crystal & case & theory & remark & thermochemical threshold energy at 0 K [eV] \\
\hline
gas-phase dissociative electron attachment e⁻ + MoCpF → MoCp⁻ + F & - & PBE0-D3(BJ)//ωB97X-D3(BJ) & not checked against measurements & 5.41 \\
the gas-phase dissociative ionization e⁻ + ZrMe(OMe) → Zr(OMe)⁺ + CH3 + 2 e⁻ & - & B2GP-PLYP-D3(BJ)//ωB97X-D3(BJ) & not checked against measurements; a ground state's spin is unsure & 8.66 \\
EI fragmentation BF(NH2) + e⁻ → [NH2]⁺ + BF + 2e⁻ (gas phase) & - & r²SCAN-D4//ωB97X-D3(BJ) & not checked against measurements & 14.72 \\
the gas-phase dissociative electron attachment e⁻ + WH4 → WH3 + H⁻ & - & ωB97M-V//ωB97X-D3(BJ) & not checked against measurements & 2.19 \\
the gas-phase ion-pair formation e⁻ + Co(O2CH) → Co⁺ + O2CH⁻ + e⁻ & - & r²SCAN-D4//ωB97X-D3(BJ) & not checked against measurements; the double hybrid and the other functionals disagree & 8.44 \\
the gas-phase ion-pair formation e⁻ + Co(SiH3)(CO) → Co(SiH3)⁻ + CO⁺ + e⁻ & - & ωB97M-V//ωB97X-D3(BJ) & not checked against measurements; the double hybrid and the other functionals disagree; a ground state's spin is unsure & 14.60 \\
gas-phase dissociative ionization e⁻ + TaEtCl2 → TaCl2 + C2H5⁺ + 2 e⁻ & - & B2GP-PLYP-D3(BJ)//ωB97X-D3(BJ) & not checked against measurements; a ground state's spin is unsure & 10.97 \\
gas-phase dissociative ionization e⁻ + WO2(OMe) → WO(OMe) + O⁺ + 2 e⁻ & - & PBE0-D3(BJ)//ωB97X-D3(BJ) & not checked against measurements & 20.89 \\
reaction OsO3F2(g) + e⁻ → OsO2F2⁺(g) + O⁻(g) + e⁻ & - & r²SCAN-D4//ωB97X-D3(BJ) & not checked against measurements & 12.74 \\
gas-phase ion-pair formation e⁻ + HNEtMe → CH2NHMe⁺ + CH3⁻ + e⁻ & parent molecule: ethylmethylamine & r²SCAN-D4//ωB97X-D3(BJ) & not checked against measurements & 9.22 \\
gas-phase DEA reaction CoFCl2 + e⁻ → CoFCl + Cl⁻ & - & PBE0-D3(BJ)//ωB97X-D3(BJ) & not checked against measurements & -1.45 \\
gas-phase dissociative ionization e⁻ + SiCl2(SMe) → SiCl(SMe) + Cl⁺ + 2 e⁻ & - & ωB97M-V//ωB97X-D3(BJ) & not checked against measurements & 15.71 \\